DFT results

HISS+SOC run on InGa (space group #227) (remark: doubtful) finished: average electron speed at the Fermi level = 11.96 10⁵ m/s
DFT-HSE06 run on MoRu (space group Pmma) (remark: doubtful) finished: average electron speed at the Fermi level = 4.981 10⁵ m/s
DFT-HSE06 run on ScIn2Al (space group #123), lattice fixed to that of YIn2Al (remark: doubtful) finished: average electron speed at the Fermi level = 4.866 10⁵ m/s
DFT-r2SCAN run on NiAs-type titanium monosulfide, ε_biax = -0.8% in the (10-10) plane finished: average electron speed at the Fermi level = 2.788 10⁵ m/s, strain energy = 1.427 meV atom⁻¹, mean in-plane stress (negative in compression) = -2.028 GPa
DFT-HSE06 run on PdAg3 (space group I4/mmm) (remark: doubtful) finished: average electron speed at the Fermi level = 12.78 10⁵ m/s
vdW-DF-cx run on Sc2RuPt (space group #123) (remark: doubtful) finished: average electron speed at the Fermi level = 5.036 10⁵ m/s
MS-PBEl run on CdLaAuGa (space group #216) (remark: doubtful) finished: average electron speed at the Fermi level = 8.773 10⁵ m/s
DFT-PBEsol run on HfMg (space group P4/nmm), on the lattice of HfCd (remark: doubtful) finished: average electron speed at the Fermi level = 4.030 10⁵ m/s
LAK run on TiPtNiZn (space group I-4m2) finished: average electron speed at the Fermi level = 2.131 10⁵ m/s
vdW-DF2 run on Al3Sn (space group #221) (remark: doubtful) finished: average electron speed at the Fermi level = 10.15 10⁵ m/s
WC run on Zr2TiAg (space group #123), lattice fixed to that of Zr2TiCu (remark: doubtful) finished: average electron speed at the Fermi level = 3.069 10⁵ m/s
OFR2 run on Ti2SiGe (space group Cmmm) (remark: doubtful) finished: average electron speed at the Fermi level = 3.147 10⁵ m/s
MS0 run on SrZrPt2 (space group #123) (remark: doubtful) finished: average electron speed at the Fermi level = 4.985 10⁵ m/s
PBEsol+SOC run on MgAl3 (space group Pm-3m), on the lattice of MgGa3 (remark: doubtful) finished: average electron speed at the Fermi level = 12.72 10⁵ m/s
OFR2 run on Ti2CS (space group #160) finished: average electron speed at the Fermi level = 3.169 10⁵ m/s
GAM run on Mn3Ni (space group #221) (remark: doubtful) finished: average electron speed at the Fermi level = 2.494 10⁵ m/s, VRH shear modulus G = 153.2 GPa, Young's modulus (Voigt–Reuss–Hill average) = 381.1 GPa, elastic stiffness coefficient c11 = 363.6 GPa, elastic stiffness coefficient c12 = 190.4 GPa, elastic stiffness coefficient c44 = 224.3 GPa
r²SCAN+rVV10 run on CuSn2 (space group #166), lattice fixed to that of AuSn2 (remark: doubtful) finished: average electron speed at the Fermi level = 9.297 10⁵ m/s
SG4 run on nickel trialuminide (space group #47) (remark: doubtful) finished: average electron speed at the Fermi level = 7.251 10⁵ m/s
DFT (LDA) run on LaRuZn (space group #187) (remark: doubtful) finished: average electron speed at the Fermi level = 3.234 10⁵ m/s
TM run on WPt (space group #51), lattice fixed to that of VPt finished: average electron speed at the Fermi level = 4.261 10⁵ m/s
SCAN+rVV10 run on YRhC2 (space group #38) (remark: doubtful) finished: average electron speed at the Fermi level = 3.689 10⁵ m/s
mBEEF run on MgLa2Y (space group #119) finished: average electron speed at the Fermi level = 2.540 10⁵ m/s
WC run on In2CuAu (space group #38) (remark: doubtful) finished: average electron speed at the Fermi level = 10.12 10⁵ m/s
DFT-r2SCAN run on HfNbC2 (space group #166), ε_biax = +1% in the (11-20) plane finished: average electron speed at the Fermi level = 6.525 10⁵ m/s, unscreened plasma energy averaged over polarisation directions = 5.829 eV, ρ × λ (directional average) = 10.43 10⁻¹⁶ Ω m², strain energy = 4.402 meV atom⁻¹, mean in-plane stress (negative in compression) = 5.912 GPa
rev-vdW-DF2 run on Sc2ZrZn (space group #123) (remark: doubtful) finished: average electron speed at the Fermi level = 2.355 10⁵ m/s
HSE12s+SOC run on WPd2In (space group #123) (remark: doubtful) finished: average electron speed at the Fermi level = 5.124 10⁵ m/s
MS2 run on MgPt2In (space group #123) (remark: doubtful) finished: average electron speed at the Fermi level = 9.612 10⁵ m/s
DFT (LDA) run on YAu (space group P63/mmc) (remark: doubtful) finished: average electron speed at the Fermi level = 4.820 10⁵ m/s
WC run on ZrTiCuIn (space group #99) (remark: doubtful) finished: average electron speed at the Fermi level = 2.545 10⁵ m/s
vdW-DF-C09 run on B19 nitinol (space group #51) finished: average electron speed at the Fermi level = 2.720 10⁵ m/s
DFT-r2SCAN run on La2Ag (space group I4/mmm) finished: average electron speed at the Fermi level = 2.823 10⁵ m/s, unscreened plasma energy averaged over polarisation directions = 3.786 eV, Drude plasma frequency for light polarized in the basal plane = 3.817 eV, ħω_p,c = 3.723 eV, ρ × λ (directional average) = 14.14 10⁻¹⁶ Ω m², in-plane ρ_0 × λ (⊥ c) = 14.80 10⁻¹⁶ Ω m²
HISS+SOC run on MgCu2Zn (space group P4/mmm) (remark: doubtful) finished: average electron speed at the Fermi level = 14.02 10⁵ m/s